Computed values

Lu1 Si1 Sm1 (space group I4/mmm)
functional: PBEsol
ΔEf: -0.5 eV atom⁻¹

In1 Li2 Na1 Rb4 Te4 (space group I4̄2m)
functional: HSE06
electron effective mass m*: 0.42 mₑ

Au5 Si1 (space group C2/m)
functional: r²SCAN
electronic DOS in a window of about ±0.2 eV centered on the Fermi energy: 0.263 states/eV per atom

Ag1 Au1 Ti2 (space group I4/mmm)
functional: SCAN
remark: doubtful: it includes the strain energy of another functional's geometry
ΔE relative to Pmma: 90.42 meV per atom

Al2 C6 Cl10 N2 S4 (space group P1̄)
functional: r²SCAN+rVV10
calculated band gap: 0.9 eV

ordered Ba₀.₇₅Sr₀.₂₅Mg (space group P4/mmm), +3% [001] uniaxial strain
functional: r²SCAN
remark: doubtful
total energy per atom referenced to zero strain: 1.383 meV per atom

Ag1 Cu5 P1 (space group P4/mmm), +6.75% shear deformation between [110] and [001]
functional: r²SCAN
electronic DOS in a window of about ±0.2 eV centered on the Fermi energy: 0.315 states/eV per atom
total energy per atom referenced to zero strain: 6.477 meV per atom
shear stress σs: 2.440 GPa

In1 La4 Sn3 Zn4 (space group Pm)
functional: r²SCAN
ΔEf: -0.6 eV atom⁻¹

HgCu5 (space group P-62m)
functional: RPA@r²SCAN
ΔEf: 0.1 eV atom⁻¹

ordered Ga₀.₅Al₀.₅As₀.₁₂₅P₀.₁₂₅Sb₀.₇₅ (space group Cm), under 1.5 GPa pressure
functional: PBEsol
electronic DOS in a window of about ±0.4 eV centered on the Fermi energy: 0.059 states/eV per atom

Al4 As1 In1 N4 (space group I4̄)
functional: PET-OMAD-S+D3(BJ) (machine-learned potential)
second-order elastic constant C44: 106.1 GPa
Poisson's ratio (Hill): 0.300
Vickers hardness (empirical model): 10.77 GPa
longitudinal sound speed in the polycrystalline material: 7.437 km/s
transverse sound velocity vt of the polycrystalline aggregate: 3.978 km/s
ΘD (elastic): 562.2 K

NiAs-type PtSn (space group P63/mmc)
functional: r²SCAN
ΘD (elastic): 238.6 K

Bi1 C2 Pb3 Y8 (space group Amm2)
functional: r²SCAN
longest Bi–X distance (X = first-shell neighbor): 3.419 angstrom

VFePdNi (space group P2/m)
functional: optB88-vdW
electronic DOS in a window of about ±0.2 eV centered on the Fermi energy: 1.012 states/eV per atom
mean Fermi speed: 2.635 10⁵ m/s
spin polarization near the Fermi level: -8.42 %
largest local spin magnetic moment μ_spin: 2.344 Bohr magnetons

Cl5 S1 Tl2 V1 (space group I4mm)
functional: HSE06
calculated band gap: 2.0 eV

Ga1 Ru4 Sc2 Zn1 (space group P4/mmm)
functional: r²SCAN
ΔEf: -0.3 eV atom⁻¹